Within collision-limit rate theory on ωB97M-V//ωB97X-D3(BJ), the gas-phase ligand exchange NbHF4 + AlH3 → NbH2F3 + AlH2F (remark: not checked against measurements; no saddle was found, and the real rate may be far lower; the pair may be trapped as a complex) is found to have a log10 of an upper bound on the rate constant in cm³ molecule⁻¹ s⁻¹ (100 °C, high-pressure limit) of -9.4, a log10 of an upper bound on the rate constant in cm³ molecule⁻¹ s⁻¹ (200 °C, high-pressure limit) of -9.3, a log10 of an upper bound on the rate constant in cm³ molecule⁻¹ s⁻¹ (300 °C, high-pressure limit) of -9.3 and a log10 of an upper bound on the rate constant in cm³ molecule⁻¹ s⁻¹ (400 °C, high-pressure limit) of -9.2.
the gas-phase ligand-exchange reaction WBr5 + AlI3 → WBr4I + AlBrI2 was studied in collision-limit rate theory on PBE0-D3(BJ)//ωB97X-D3(BJ) (remark: not checked against measurements; no saddle was found, and the real rate may be far lower; strong spin-orbit coupling is left out), where its log10 of an upper bound on the rate constant in cm³ molecule⁻¹ s⁻¹ (100 °C, high-pressure limit) equals -9.9, its log10 of an upper bound on the rate constant in cm³ molecule⁻¹ s⁻¹ (200 °C, high-pressure limit) equals -9.8, its log10 of an upper bound on the rate constant in cm³ molecule⁻¹ s⁻¹ (300 °C, high-pressure limit) equals -9.8 and its log10 of an upper bound on the rate constant in cm³ molecule⁻¹ s⁻¹ (400 °C, high-pressure limit) equals -9.7.
Within collision-limit rate theory on r2SCAN-D4//ωB97X-D3(BJ), the gas-phase protolysis Sc(OH)2Br + H2O → Sc(OH)3 + HBr (remark: the same calculation in ωB97M-V missed its lab check on rates; no saddle was found, and the real rate may be far lower; a structure keeps a stray imaginary mode) is found to have a log10 of an upper bound on the rate constant in cm³ molecule⁻¹ s⁻¹ (100 °C, high-pressure limit) of -17.2, a log10 of an upper bound on the rate constant in cm³ molecule⁻¹ s⁻¹ (200 °C, high-pressure limit) of -15.5, a log10 of an upper bound on the rate constant in cm³ molecule⁻¹ s⁻¹ (300 °C, high-pressure limit) of -14.4 and a log10 of an upper bound on the rate constant in cm³ molecule⁻¹ s⁻¹ (400 °C, high-pressure limit) of -13.6.
Within collision-limit rate theory on ωB97M-V//ωB97X-D3(BJ), the gas-phase reaction of Al(N(CH3)2)3 with atomic bromine to form Al(CH3NCH2)(N(CH3)2)2 and HBr (remark: no saddle was found, and the real rate may be far lower; the pair may be trapped as a complex) is found to have a log10 of an upper bound on the rate constant in cm³ molecule⁻¹ s⁻¹ (100 °C, high-pressure limit) of -9.9, a log10 of an upper bound on the rate constant in cm³ molecule⁻¹ s⁻¹ (200 °C, high-pressure limit) of -9.6, a log10 of an upper bound on the rate constant in cm³ molecule⁻¹ s⁻¹ (300 °C, high-pressure limit) of -9.5 and a log10 of an upper bound on the rate constant in cm³ molecule⁻¹ s⁻¹ (400 °C, high-pressure limit) of -9.4.
Within collision-limit rate theory on PW6B95-D3(BJ)//ωB97X-D3(BJ), the gas-phase formation of Ga(NH2)2F and HF from Ga(NH2)F2 and NH3 by protonolysis (remark: the same calculation in ωB97M-V missed its lab check on rates; no saddle was found, and the real rate may be far lower; the pair may be trapped as a complex) is found to have a log10 of an upper bound on the rate constant in cm³ molecule⁻¹ s⁻¹ (100 °C, high-pressure limit) of -15.2, a log10 of an upper bound on the rate constant in cm³ molecule⁻¹ s⁻¹ (200 °C, high-pressure limit) of -13.8, a log10 of an upper bound on the rate constant in cm³ molecule⁻¹ s⁻¹ (300 °C, high-pressure limit) of -12.8 and a log10 of an upper bound on the rate constant in cm³ molecule⁻¹ s⁻¹ (400 °C, high-pressure limit) of -12.1.
the gas-phase ligand exchange TaH3I2 + AlH3 → TaH4I + AlH2I was studied in collision-limit rate theory on PBE0-D3(BJ)//ωB97X-D3(BJ) (remark: not checked against measurements; no saddle was found, and the real rate may be far lower; one step's saddle wasn't found in DFT; the pair may be trapped as a complex), where its log10 of an upper bound on the rate constant in cm³ molecule⁻¹ s⁻¹ (100 °C, high-pressure limit) equals -14.8, its log10 of an upper bound on the rate constant in cm³ molecule⁻¹ s⁻¹ (200 °C, high-pressure limit) equals -13.4, its log10 of an upper bound on the rate constant in cm³ molecule⁻¹ s⁻¹ (300 °C, high-pressure limit) equals -12.5 and its log10 of an upper bound on the rate constant in cm³ molecule⁻¹ s⁻¹ (400 °C, high-pressure limit) equals -11.9.
Within collision-limit rate theory on PW6B95-D3(BJ)//ωB97X-D3(BJ), the gas-phase protolysis HfH2F2 + H2 → HfH3F + HF (remark: the same calculation in ωB97M-V missed its lab check on rates; no saddle was found, and the real rate may be far lower) is found to have a log10 of an upper bound on the rate constant in cm³ molecule⁻¹ s⁻¹ (100 °C, high-pressure limit) of -41.0, a log10 of an upper bound on the rate constant in cm³ molecule⁻¹ s⁻¹ (200 °C, high-pressure limit) of -34.1, a log10 of an upper bound on the rate constant in cm³ molecule⁻¹ s⁻¹ (300 °C, high-pressure limit) of -29.6 and a log10 of an upper bound on the rate constant in cm³ molecule⁻¹ s⁻¹ (400 °C, high-pressure limit) of -26.4.
Within collision-limit rate theory on CCSD(T)//ωB97X-D3(BJ), the gas-phase formation of Hf(HCOO)I3 and HI from HfI4 and HCOOH by protonolysis (remark: the same calculation in ωB97M-V missed its lab check on rates; no saddle was found, and the real rate may be far lower; a second search found a slower path, over a saddle) is found to have a log10 of an upper bound on the rate constant in cm³ molecule⁻¹ s⁻¹ (100 °C, high-pressure limit) of -9.5, a log10 of an upper bound on the rate constant in cm³ molecule⁻¹ s⁻¹ (200 °C, high-pressure limit) of -9.4, a log10 of an upper bound on the rate constant in cm³ molecule⁻¹ s⁻¹ (300 °C, high-pressure limit) of -9.4 and a log10 of an upper bound on the rate constant in cm³ molecule⁻¹ s⁻¹ (400 °C, high-pressure limit) of -9.4.
Within collision-limit rate theory on r2SCAN-D4//ωB97X-D3(BJ), the gas-phase formation of ZrH2F2 and HF from ZrHF3 and H2 by protonolysis (remark: the same calculation in ωB97M-V missed its lab check on rates; no saddle was found, and the real rate may be far lower) is found to have a log10 of an upper bound on the rate constant in cm³ molecule⁻¹ s⁻¹ (100 °C, high-pressure limit) of -40.7, a log10 of an upper bound on the rate constant in cm³ molecule⁻¹ s⁻¹ (200 °C, high-pressure limit) of -33.8, a log10 of an upper bound on the rate constant in cm³ molecule⁻¹ s⁻¹ (300 °C, high-pressure limit) of -29.3 and a log10 of an upper bound on the rate constant in cm³ molecule⁻¹ s⁻¹ (400 °C, high-pressure limit) of -26.1.